First-principles data

Pd-Ag-Au compound Pd4Ag3Au in R-3m
functional: r2SCAN+rVV10
remark: doubtful: it includes the strain energy of another functional's geometry
energy of mixing from PdAg and PdAu in the R-3m structure: -14.60 meV/atom